LAK gives Ta2LuLaO8 [#3] (remark: doubtful: it includes the strain energy of another functional's geometry) an enthalpy of mixing ΔH_mix from the P2/c end members LuTaO4 and LaTaO4 of 21.79 meV atom⁻¹.